Computed values

ruthenium metal in P6₃/mmc, palladium on the ruthenium sublattice at the γus configuration for (0001) slip by 1/3[11̄00]
functional: DFT (r2SCAN)
remark: not checked against measurements; the reference site may not be converged
ΔE_seg (site adjacent to the fault plane, nearest position, negative = segregation favored): -0.470 eV
change in fault energy per 1% of sites, estimated for a dilute random solid solution: -20.1 mJ/m²